Calculated properties

Calculations on one impact of a neutral 50 eV Ar atom on Si3N4(0001) (β phase, NH2 coverage: 6.0 nm⁻², NH coverage: 6.0 nm⁻²) (incident along the normal, on a line that passes 1.55 Å from H 0.1 Å above the top and 0.40 Å from H 0.8 Å below the top, slab at 0 K) with r2SCAN molecular dynamics (remark: one trajectory, not a mean) yield a maximum E_recoil over all H atoms of the slab of 4.17 eV.